Task: estimate the DFT (r2SCAN) result for the orthorhombic Fe1 La1 Si2(001) surface in Cmcm, #63 (6.0 Å thick film) (remark: doubtful: it includes the strain energy of another functional's geometry).
Answer: specific surface energy 1.2 J/m²

Task: estimate the DFT (r2SCAN) result for V_Rh⁰ (7-fold site) in monoclinic Cu2 Rh7 Sr3 in C2/m, #12 (36 atoms per supercell).
Answer: density of states N(E) averaged over approximately EF ± 0.4 eV 0.975 states/eV per atom

Task: estimate the BEEF-vdW result for V_Fe⁰ in trigonal Fe2 O9 Sr3 Zr1 in P3̄m1, #164 (45 atoms per supercell).
Answer: density of states N(E) averaged over approximately EF ± 0.4 eV 0.235 states/eV per atom, electron spin polarization in an energy window around EF -44.50 %, net spin magnetization integrated over the cell 14.21 μ_B and maximum local spin moment 2.230 μ_B

Task: estimate the optB88-vdW result for Cu_Zn (site 1 of 2) in rhombohedral Zn₂GeO₄ (substitution level 1/12).
Answer: net spin magnetization integrated over the cell 1 μ_B and maximum local spin moment 0.591 μ_B

Q: What does hybrid DFT (HSE06) give for triclinic Al5 Ga3 Ge4 O20 in P1, #1?
A: The optical transition energy (median) is 13.30 eV.

Task: estimate the DFT (PBEsol) result for Te_Sb (site 4 of 5) in monoclinic Al6 As1 Sb5 in Cm, #8 (substitution level 1/30) (remark: doubtful).
Answer: substitution energy 0.3 eV

Q: What does hybrid DFT (HSE06) give for Cd substituting for Li in RbLiZnO2 in I-4m2 (1 in 5) (remark: doubtful: it includes the strain energy of another functional's geometry)?
A: The substitution energy is 4.7 eV.

Q: What does PET-MAD-S 1.6 (machine-learned potential) give for tetragonal Mo3 Nb1 W1 in I4mm, #107?
A: The mean atomic volume is 16 Å³/atom.

Q: What does hybrid DFT (HSE06) give for N_B in alpha-MoB₂ in P6/mmm, #191 (x_N = 12.5%)?
A: The density of states N(E) averaged over approximately EF ± 0.4 eV is 0.253 states/eV per atom.

Task: estimate the HISS result for the (110) surface of MgHfPtPd in F-43m (4.6 Å film).
Answer: calculated bandgap energy 0.0 eV

Task: estimate the hybrid DFT (HSE06) result for V_Se⁰ (next to 2 Cd and 2 Zn) in orthorhombic Cd1 Mg1 Se4 Zn2 in Pmm2, #25 (32 atoms per supercell).
Answer: calculated largest energy gap near the Fermi level 2.000 eV and calculated HOMO-LUMO energy gap ΔEHL 2.000 eV

Q: What does HISS give for the monoclinic Mn2 O8 Sn1 Sr2(110) surface in C2/m, #12 (5.2 Å thick film)?
A: The calculated bandgap energy is 3.6 eV.

Q: What does r2SCAN+rVV10 give for monoclinic Ca2 Nb2 O7 in C2/m, #12 (remark: doubtful)?
A: The electron effective mass m* is 2.70 m0.

Q: What does DFT-LDA give for S_N in tetragonal N1 O2 Sr1 Ta1 in I4cm, #108 (substitution level 1/8) (remark: doubtful: it includes the strain energy of another functional's geometry)?
A: The substitution energy is 0.7 eV.

Q: What does DFT-LDA give for an ultrathin sheet of monoclinic Hf1 S3 Se1 Ta1 in Pm, #6 (3 layers thick) (remark: doubtful)?
A: The E_vac − EF is 5.4 eV.

Task: estimate the HSEsol result for a neutral Ti vacancy in MgTiGa2 in P4/mmm (32-atom cell).
Answer: density of states N(E) averaged over approximately EF ± 0.4 eV 0.328 states/eV per atom